[PBE] HfTiSiGeTe8, two-dimensional structure: formation energy = -0.39 eV per atom
[PBE] rocksalt ZnO: formation energy = -1.29 eV per atom; vs lab value: ZnO (P63mc): formation enthalpy = -348.28 kJ/mol (298.15 K)
[revTPSS] Ta2NbWO6 in Cm (remark: doubtful: it includes the strain energy of another functional's geometry): formation energy = -2.00 eV per atom
[MACE-MPA-0+D3(BJ) (machine-learned potential)] NaLiNb2O6 in R3: formation energy = -2.63 eV per atom
[PBE] LaYO3 in P-3m1 (remark: doubtful: it includes the strain energy of another functional's geometry): formation energy = -3.46 eV per atom
[PBE+D3(BJ)] In2SeS in Pm: formation energy = -0.53 eV per atom
[PBE] HfPdSi in Pnma (remark: doubtful: it includes the strain energy of another functional's geometry): formation energy = -0.95 eV per atom
[RPBE] tetragonal Mg2SnZnO4 in P4/mmm: formation energy = -1.57 eV per atom
[PW91] InAlO3 in C2/m: formation energy = -2.18 eV per atom
[PBE+D3(BJ)] trigonal ZrTe2 in P-3m1, two-dimensional structure, 1 monolayer: formation energy = -0.73 eV per atom
[PBE+D3(BJ)] monoclinic ordered Ba0.5Sr0.5Al4 in C2/m (remark: doubtful: it includes the strain energy of another functional's geometry): formation energy = -0.21 eV per atom
[SevenNet-l3i5 (machine-learned potential)] monoclinic CaCdF4 in C2/m: formation energy = -3.11 eV per atom
[vdW-DF2] trigonal CoPdNi in P3m1 (remark: doubtful: it includes the strain energy of another functional's geometry): formation energy = 0.21 eV per atom
[PBE] rhombohedral Al8As3PBi4 in R3m: formation energy = -0.14 eV per atom
[WC] monoclinic ordered Ta0.5Nb0.5P in Pc (remark: doubtful: it includes the strain energy of another functional's geometry): formation energy = -1.06 eV per atom
[r2SCAN] orthorhombic Sr2PdAu3Ge4 in C222: formation energy = -0.58 eV per atom